Formula  Case  Method  Remark  Lowest unoccupied eigenvalue of the final-state slab (E_vac = 0, any gas-phase product removed) [eV]
2×1-reconstructed silicon (100) surface with each dimer capped by one OH and one H, every OH at the same end along the row  reaction O-H* + SiH3(NiPr2) → O-SiH3* + HNiPr2 (first ligand exchange), lateral cell size 1.18 nm²  r²SCAN+rVV10  its k-points omit Γ, so the gap may be too wide  -3.43
α-cristobalite SiO₂(101) slab with 4.9 single Si–OH groups per square nanometer of surface  reaction O-GaMe2* + H → O-GaMe(CH2)* + H2 (hydrogen abstraction by a radical; following O-H* + GaMe3 → O-GaMe2* + CH4; the grafted Ga is bonded to one O and one OH of the surface), lateral cell size 1.63 nm²  HSE06-D3(BJ)//r²SCAN+rVV10  -  -2.62